First-principles data

| Compound | System | Method | Remark | C_Q(¹⁷O) [MHz] |
|---|---|---|---|---|
| InGaZnO4 (amorphous, quench rate = 3 K/ps) | O atom (bonded to 2 In, 1 Ga and 1 Zn at 1.90 to 2.25 Å), sample 7, generated by quenching, no defect introduced | r²SCAN with semicore states | such values missed their lab check; a learned potential made the glass | 4.29 |